{"compound": "Mo2N", "space_group": "I41/amd", "system": "Ag(i) diffusion", "method": "RPBE on r2SCAN geometries", "remark": "not checked against measurements; the host's order may not be its lowest; the perfect host can distort, which makes this less sure; the ideal crystal is unstable in this method; a lower, rearranged form of the interstitial may be missing", "Em (3D) [eV]": 2.01, "highest saddle-point energy along the Ag diffusion path relative to bulk Ag [eV]": 7.48}
{"compound": "diffusion of the Sc vacancy along the coincidence interface of Al3Sc(111) with O-terminated α-quartz SiO2(0001)", "system": "matched at 3:4 surface cells, rotated by 30°, SiO2 strained by 1.7% and 1.7%", "method": "RPBE", "remark": "the same calculation in r2SCAN missed its lab check; an idealized interface; a lower structure may exist", "migration energy along [10-1] [eV]": 2.34, "migration energy along [-12-1] [eV]": 2.34, "minimum migration barrier over directions, relative to the bulk value [eV]": -0.89, "migration barrier in the easiest direction minus the bulk's, plus the segregation energy [eV]": -2.15}
{"compound": "Al3V", "space_group": "I4/mmm", "system": "Al vacancy, D022 structure", "method": "DFT (PBEsol)", "remark": "the same calculation in r2SCAN missed its lab check on diffusion in compounds", "basal-plane migration energy [eV]": 0.66, "Q⊥c (formation plus migration), stoichiometric crystal at 300 °C [eV]": 2.49, "activation energy for basal migration, measured from the lowest-lying metastable configuration on the path [eV]": 0.46, "migration barrier along c [eV]": 1.10, "activation energy for diffusion along c (formation + migration), stoichiometric crystal at 300 °C [eV]": 2.93}
{"compound": "MoP", "space_group": "P-6m2", "system": "Cu migration by the vacancy mechanism, on P's site, paired with a vacancy of P", "method": "PBEsol on r2SCAN geometries", "remark": "not checked against measurements; activation energies built on it missed their lab check", "barrier to migration parallel to the (001) plane [eV]": 1.91, "upper limit on the migration energy for diffusion in all three dimensions [eV]": 4.47, "energy of the highest solute–vacancy exchange transition state above the lowest-energy solute–vacancy pair [eV]": 1.20}